When Fe1 Ge1 Ni2 (F-43m) is calculated with DFT-r2SCAN, the saturation magnetic polarisation Js is 0.81 T and the spin polarization of the density of states at the Fermi level is -6 %.
When As2 Ce1 Cr1 O8 (P-3) is calculated with r2SCAN+U, the mean atomic volume is 12.7 Å^3/atom.
When Ga1 Mn1 Pt6 (P4/mmm) is calculated with DFT-r2SCAN, the absorptive part ε2 of the interband dielectric function averaged from 800 to 2500 nm is 34.
We ran DFT-r2SCAN on K2 Rh3 S4 (Fmmm) and found that its Rh–S nearest-neighbor distance is 2.32 Å and its K–S nearest-neighbor distance is 3.45 Å.
When Cl6 Cu2 Li1 Pd1 (P1) is calculated with DFT-r2SCAN, the electron effective mass me* (6° off the b-axis) is 1.9 m0, the effective electron mass at 15° to the c direction is 5.2 m0 and the effective mass of electrons at an angle of 15° to the normal of the (100) plane is 14 m0.
When K2HoScTe4 (P2/m) is calculated with r2SCAN+rVV10, the formation energy is -1.56 eV/atom.
When Sc4Rh2PdAu (R-3m) is calculated with DFT-r2SCAN, the ε″ (interband, 3 eV) is 6.8 and the ε″ (interband, 5 eV) is 12.
When Ag1 F6 Fr2 Ho1 (Fm-3m) is calculated with DFT-r2SCAN, the electron density-of-states effective mass is 0.46 m0, the CB effective density of states at 300 K is 7.7e+18 per cm³, the ΔE to next CB is 2.80 eV, the valence-band hole effective mass is 3.9 m0, the hole DOS mass mdh is 20 m0 and the 300 K effective density of valence-band states NV is 2.3e+21 per cm³.
We ran DFT-r2SCAN on ScZr5Ir6 (C2/m) and found that its real dielectric function ε1(633 nm) is -2.0 and its imaginary dielectric function ε2(633 nm) is 22.
We ran r2SCAN+rVV10 on Cs1 Rb1 Se1 (Pnma) and found that its average electron effective mass is 0.29 m0.
When Rb2KCoF6 (C2/m) is calculated with r2SCAN+U, the size of the K NMR quadrupolar coupling CQ is 0.869 MHz, the max. NQR freq. (K) is 0.469 MHz, the cobalt electric field gradient (Vzz) is 23.8 ×10²¹ V/m², the EFG asymmetry (Co) is 0.08, the size of the Co NMR quadrupolar coupling CQ is 242 MHz and the max. NQR freq. (Co) is 51.8 MHz.
When Nb1 Sb1 Sn1 (Fmmm) is calculated with DFT-r2SCAN, the theoretical energy gap is 0.00 eV.
We ran DFT-HSE06 on K3IrCl7 (Cm) and found that its theoretical direct gap Eg^dir is 1.38 eV.
When Li2 Pu1 Rb2 Te4 (C2/m) is calculated with r2SCAN+rVV10, the average electron effective mass is 6.10 m0.
When N1 P2 Ti6 (C2/m) is calculated with DFT-r2SCAN, the single-crystal elastic constant C46 is 14.0 GPa.
We ran DFT-r2SCAN on V6W5Ru (Immm) and found that its DOS at EF with SOC is 0.49 per eV per atom and its E_coh with spin-orbit coupling is 6.14 eV/atom.
We ran DFT-HSE06 on FeAu2F8 (P21/c) and found that its magnitude of the largest Fe magnetic moment within atomic spheres is 4.05 μB and its magnitude of the largest Au magnetic moment within atomic spheres is 0.25 μB.
When CmCu2P2 (P-3m1) is calculated with DFT-r2SCAN, the mean atomic volume is 17.2 Å^3/atom.
When Co1 Ir2 Rh2 (Immm) is calculated with DFT-r2SCAN, the cobalt 3d density of states at the Fermi energy per eV per cobalt atom is 1.09, the rhodium 4d density of states at the Fermi energy per eV per rhodium atom is 1.03 and the iridium 5d density of states at the Fermi energy per eV per iridium atom is 1.05.
When Cu2 Sn4 Y3 (C2/m) is calculated with DFT-r2SCAN, the yttrium 4d density of states at the Fermi energy per eV per yttrium atom is 0.48, the copper 3d density of states at the Fermi energy per eV per copper atom is 0.066, the tin 5s density of states at the Fermi energy per eV per tin atom is 0.012 and the tin 5p density of states at the Fermi energy per eV per tin atom is 0.20.
We ran r2SCAN+rVV10 on At3 K1 Na2 (I4/mmm) and found that its potassium electric field gradient (Vzz) is 0.36 ×10²¹ V/m², its EFG asymmetry (K) is 0.00, its size of the K NMR quadrupolar coupling CQ is 0.529 MHz, its max. NQR freq. (K) is 0.265 MHz, its sodium electric field gradient (Vzz) is -0.177 ×10²¹ V/m² and its EFG asymmetry (Na) is 0.00.
When Cr1 Ge1 Na1 S3 (P2_1/m) is calculated with r2SCAN+rVV10, the electron effective mass along [010] is 0.90 m0, the electron effective mass at 5° from [10−1] is 4.0 m0 and the effective mass of electrons at an angle of 23° to the normal of the (100) plane is 8.6 m0.
We ran r2SCAN+rVV10 on C4H16ClN8NpO6 (C2/c) and found that its 2p orbital population per O atom (occupied states) is 4.6, its occupied O 2p band centre relative to the VBM is -4.21 eV, its 2p orbital population per N atom (occupied states) is 4.2, its occupied N 2p band centre relative to the VBM is -6.65 eV, its 1s orbital population per H atom (occupied states) is 0.5 and its occupied H 1s band centre relative to the VBM is -9.09 eV.
When Al1 O3 Ti1 (P1) is calculated with r2SCAN+U, the incompressibility is 226 GPa.